Simulation summary

crystal, system, functional, remark, result
amorphous gallium-zinc oxide (5:1 Ga:Zn), "O atom (bonded to 3 Ga; 2.08 Å from the defect) at an O vacancy (charge 0; the missing O was bonded to 3 Ga; nearest metals Ga at 1.6 Å, Ga at 1.7 Å, Ga at 2.1 Å, Zn at 2.8 Å and Ga at 3.0 Å)", r²SCAN, such values missed their lab check; a learned potential made the glass, ¹⁷O quadrupole coupling constant (C_Q) 5.07 MHz; η (EFG) 0.66
amorphous indium-zinc oxide (1:5 In:Zn), "O atom (bonded to 1 In and 3 Zn; to 1 In and 2 Zn without the defect; 3.12 Å from the defect) at an O vacancy (charge 0; the missing O was bonded to 1 In and 3 Zn; nearest metals Zn at 1.7 Å, In at 1.8 Å, Zn at 2.1 Å, Zn at 2.2 Å and Zn at 3.2 Å)", HSE06 on r2SCAN geometries, such values missed their lab check; a learned potential made the glass; includes a lasting rearrangement of the glass, ¹⁷O quadrupole coupling constant (C_Q) 4.29 MHz
amorphous In-Ga-Zn oxide (In:Ga:Zn = 5:1:6), "O atom (bonded to 3 In; 3.69 Å from the defect) at interstitial H (charge -1; as a hydroxyl; nearest metals Zn at 2.6 Å, In at 2.7 Å, Ga at 2.8 Å, In at 2.9 Å and In at 2.9 Å)", HSE06 on r2SCAN geometries, "such values missed their lab check; a learned potential made the glass; it may ionize in a larger cell; metals trap two of the electrons, and in HSE06 such forms are almost never as stable as charge +1", ¹⁷O quadrupole coupling constant (C_Q) 5.34 MHz
amorphous indium-zinc oxide (2:1 In:Zn), "O atom (bonded to 2 In and 2 Zn at 1.91 to 2.18 Å), no defects, quench #4", HSE06 on r2SCAN geometries, such values missed their lab check; a learned potential made the glass, ¹⁷O quadrupole coupling constant (C_Q) 1.92 MHz
amorphous indium-zinc oxide (1:3 In:Zn), "O atom (bonded to 2 In and 2 Zn; 3.86 Å from the defect) at interstitial H (charge -1; as a hydroxyl; nearest metals Zn at 2.3 Å, Zn at 2.4 Å, Zn at 2.4 Å, In at 2.7 Å and Zn at 2.8 Å)", r²SCAN, "such values missed their lab check; a learned potential made the glass; it may ionize in a larger cell; metals trap two of the electrons, and in HSE06 such forms are almost never as stable as charge +1; includes a lasting rearrangement of the glass", ¹⁷O quadrupole coupling constant (C_Q) 2.89 MHz; η (EFG) 0.51
amorphous indium-gallium oxide (3:1 In:Ga), "O atom (bonded to 2 In and 1 Ga; 2.95 Å from the defect) at an O vacancy holding one H (charge -1; as H on metal; the missing O was bonded to 3 In and 1 Ga; nearest metals In at 2.1 Å, In at 2.2 Å, Ga at 2.5 Å, In at 2.7 Å and In at 3.6 Å)", r²SCAN, "such values missed their lab check; a learned potential made the glass; it may ionize in a larger cell; metals trap two of the electrons, and in HSE06 such forms are almost never as stable as charge +1", ¹⁷O quadrupole coupling constant (C_Q) 5.06 MHz; η (EFG) 0.27
"amorphous multicomponent oxide with In, Ga and Zn cations in a mole ratio of 2:1:3", "O atom (bonded to 1 In and 2 Zn; 3.73 Å from the defect) at interstitial H (charge -1; as a hydroxyl; nearest metals Zn at 2.5 Å, In at 2.5 Å, Zn at 2.5 Å, Zn at 2.6 Å and In at 2.7 Å)", r²SCAN, "such values missed their lab check; a learned potential made the glass; it may ionize in a larger cell; metals trap two of the electrons, and in HSE06 such forms are almost never as stable as charge +1", ¹⁷O quadrupole coupling constant (C_Q) 4.30 MHz; η (EFG) 0.68
amorphous indium-zinc oxide (1:1 In:Zn), "O atom (of a hydroxyl; neighbours Zn at 2.07 Å (which has 4 O), Zn at 2.07 Å (4 O), Zn at 2.07 Å (4 O); H at 0.987 Å; 0.99 Å from the defect) at interstitial H (charge +1; as a hydroxyl; nearest metals Zn at 2.3 Å, Zn at 2.3 Å, Zn at 2.6 Å, Zn at 2.9 Å and In at 3.0 Å)", LAK on r2SCAN geometries, "such values missed their lab check; a learned potential made the glass; the sign means little, as η is near 1", ¹⁷O quadrupole coupling constant (C_Q) -5.39 MHz; η (EFG) 0.93